crystal  space group  system  theory  remark  result
metathesis reaction ReF6 + AlH(CH3)2 → ReHF5 + Al(CH3)2F in the gas phase  -  -  transition-state theory with Eckart tunneling on ωB97M-V//ωB97X-D3(BJ)  not checked against measurements; overstated, as the saddle lies below the reactants; strong spin-orbit coupling is left out  log10 of the reaction efficiency k/k_coll at 100 °C in the high-pressure limit -5.0; log10 of the reaction efficiency k/k_coll at 200 °C in the high-pressure limit -5.2; log10 of the reaction efficiency k/k_coll at 300 °C in the high-pressure limit -5.2; log10 of the reaction efficiency k/k_coll at 400 °C in the high-pressure limit -5.3
surface-hydroxylated m-ZrO2(-111) (4.5 OH_br/nm²)  -  Se atom (in HSe; bonded to H, and to Zr of the surface; accepting 2 H bonds from O) of reacted H2Se (split into HSe (on Zr) and H (on O)), areal coverage of 0.75 per square nanometer  HSE06 ΔSCF on r2SCAN+rVV10 geometries  its lab check passed, but had no case like this; its calibration, in a metal, may not carry over; other products may be lower  Se 3d5/2 binding energy (referenced to the vacuum level of the adsorbate-free surface, calibrated to one measured line) 58.87 eV
Si  Fd-3m  Si-site N at the (111) ESF, q = 0, including its carrier, as in heavily doped material  PBEsol on rescaled r2SCAN geometries (VASP)  not checked against measurements  segregation energy at the site closest to the fault plane (negative = bound) -0.052 eV; minimum segregation energy among sites near the fault, negative if attractive -0.064 eV
epi-Si0.5Ge0.5 on (001) Si with no strain relaxation  -  Ge vacancy (charge 0; 0.7 Å into the Si0.5Ge0.5 from the interface; nearest its centre are Si at 2.0 Å, Ge at 2.0 Å and Si at 2.1 Å) in a stack  PBEsol on HSE06 geometries  atoms' shifts narrowly missed their lab check; one small model of the interface; includes a wider rearrangement of the stack; atoms move off their sites  defect-induced Si 2p core-level binding-energy shift without final-state effects, for an individual atom 2.0 Å from the defect centre 0.33 eV; defect-induced Ge 2p core-level binding-energy shift without final-state effects, for an individual atom 2.0 Å from the defect centre 0.07 eV; defect-induced Si 2p core-level binding-energy shift without final-state effects, for an individual atom 2.1 Å from the defect centre 0.37 eV; defect-induced Ge 2p core-level binding-energy shift without final-state effects, for an individual atom 2.1 Å from the defect centre 0.08 eV; defect-induced Ge 2p core-level binding-energy shift without final-state effects, for an individual atom 3.5 Å from the defect centre 0.12 eV; defect-induced Si 2p core-level binding-energy shift without final-state effects, for an individual atom 3.6 Å from the defect centre 0.29 eV
rutile SnO2  P42/mnm  vanadium (V, which isn't a vacancy) on Sn's site, net spin 1 μB at charge +2 and 0 μB at charge +1  DD-r2SCAN  from an extrapolated curve; such values missed their lab check  relaxation energy in charge state +2, from the equilibrium geometry of charge state +1 1.42 eV; dimensionless Huang–Rhys coupling constant S for the defect relaxing in charge state +2 from its charge +1 geometry 45
H interstitial at the SiO2/Si0.5Ge0.5(001) interface (Si0.5Ge0.5 strained to Si)  -  0.6 Å into the amorphous SiO2 from interface 1, bonded to 2 Si at charge +1, bonded to 1 Si at charge -1, Fermi level at the VBM of Si0.5Ge0.5, against H2 molecules  r2SCAN meta-GGA  one site in one model; its rebonding leaves an atom further out short of a bond; not checked against measurements  E_form(q = 0) 1.29 eV; E_form(q = -1) 1.18 eV
NH2- and NH-covered beta-phase Si3N4(0001) (6.0 and 6.0 per nm², respectively)  -  N atom (in C8H21N3Ta; bonded to C and Ta) of the adsorbed product of the step N-Ta(NtBu)(NEt2)2* + NH3 → N-Ta(NtBu)(NH2)(NEt2)* + HNEt2 (earlier: Ta(NtBu)(NEt2)3 binds at N-H and loses NEt2 as HNEt2), areal coverage of 0.67 per square nanometer  PBEsol ΔSCF on r2SCAN+rVV10 geometries  not checked against measurements; the product may have lower forms  core-level N 1s binding-energy shift (relative to N bonded to C and Ta in gaseous Ta(NtBu)(NEt2)3) -0.71 eV
TiN(100) (clean surface)  -  C atom (bonded to 2 F, and to N and Ti of the surface) of intact adsorbed CF2, areal coverage of 0.86 per square nanometer  r2SCAN ΔSCF on r2SCAN+rVV10 geometries  not checked against measurements  XPS chemical shift of C 1s vs. C bonded to 2 F in CF2(g) (adsorbate-free surface work function added) -7.38 eV; C 1s binding-energy shift excluding final-state relaxation, with the pre-adsorption surface work function added (reference: C bonded to 2 F in gas-phase CF2) -2.40 eV; final-state (FS) term of the C 1s CLS (ref. C bound to 2 F in CF2 gas, adsorbate-free surface WF added) -4.98 eV
α-cristobalite SiO2(101) surface with 4.9 single silanol groups per nm²  -  band of the O-H stretch of hydrogen-bonded OH bonded to Si (one mode per cell) at the reacting site before the step Hf-O-H* + Ti(OMe)4 → Hf-O-Ti(OMe)3* + MeOH (earlier: HfCl4 binds at O-H and loses Cl as HCl, then H2O replaces the grafted group's Cl with OH, releasing HCl (three times)), in-plane cell area of 1.6 nm²  rev-vdW-DF2  not checked against measurements  surface-normal component of the infrared intensity per cell 240 km/mol
Ni  Fm-3m  self-supporting film (orientation (100), thickness 1.73 nm), number of atomic layers N = 10  r2SCAN on rescaled PBEsol geometries  a lower magnetic state may have been missed  g(E_F), electronic density of states per atom at the Fermi level 1.24 states/(eV atom)
clean Pt(111) surface  -  surface Pt atom (bonded to 9 Pt, and to Cl of the adsorbate; level with the adsorbate-free surface's top heavy atom; one of 6 alike) beside the adsorbed product of the step SiH2Cl* → SiH2* + Cl* (earlier: SiH2Cl2 dissociates at its bond to Cl), areal coverage of 0.94 per square nanometer  r2SCAN+rVV10  the program warned about the relaxation's electronic state; the product may have lower forms  d_min(Pt–Pt) 2.69 Å; largest bond length d(Pt–Pt) 3.02 Å; length of the Pt-Cl bond to the adsorbed species 2.48 Å
interstitial O near the a-HfO2/a-InGa3Zn2O8 interface  -  0.3 Å from interface 1 on the a-InGa3Zn2O8 side, q = +1: 1 O + 2 Zn neighbours, q = -2: 2 Hf + 2 Zn neighbours  r2SCAN meta-GGA  one site in one model; the glass itself may hold the carrier; includes a wider rearrangement of the stack; the same calculation in HSE06 missed its lab check  thermodynamic charge-state transition energy (0/-2) measured from the valence band top of amorphous InGa3Zn2O8 1.11 eV
HfSiO4  I41/amd  Si on Hf's site next to a vacancy of O, charge +1, spin 1/2, about Cs symmetry, nucleus: Hf with 8 O at 2.10 to 2.28 Å, 3.65 Å from the atom with the most spin  HSE06 hybrid DFT  this charge is never the stable one  spin-up minus spin-down electron count in the atom's Voronoi cell 0.011 electrons; s-orbital spin population in the atom's PAW sphere 0.001 electrons; p-projected spin magnetization within the atom's PAW sphere 0.001 electrons; N_d↑ − N_d↓ in the atom's PAW sphere 0.009 electrons
alpha-Ga2O3  -  interstitial platinum atom, chemical potentials referenced to the elemental phases  rev-vdW-DF2 with HSE06 band edges  a lower state may be missing; an unsure finite-size correction; the guest may have taken a host atom's site; not checked against measurements  formation energy with the Fermi level at midgap 5.01 eV; ground-state defect charge for E_F − E_V = E_g/2 4 e
Mo  Im-3m  ordered alloy with Ta substituting for 1 of 16 Mo atoms, charge-neutral Mo15Ta cell with Pm-3m symmetry, uniaxial tensile loading along [100], all other stress components relaxed to zero  r2SCAN meta-GGA  -  ΔV/V_0 at 1% tensile strain 0.5 %; ΔV/V_0 at 2.5% tensile strain 1.2 %; ΔV/V_0 at 5% tensile strain 2.4 %; ΔV/V_0 at 7.5% tensile strain 3.7 %; ΔV/V_0 at 10% tensile strain 4.7 %; ΔV/V_0 at 12.5% tensile strain 5.4 %
ruthenium substituted for silicon at the (113) twin boundary in C54-structured TiSi2  -  most stable site, 1 solute per 0.72 nm² of boundary area, axes chosen so a is shortest and c longest  r2SCAN meta-GGA  -  distance from the Ru solute to the nearest Si atom 2.34 Å; distance from the Ru solute to the nearest Ti atom 2.59 Å; q_Bader of the Ru solute -1.52 e; Voronoi cell volume of the Ru solute 12.6 Å3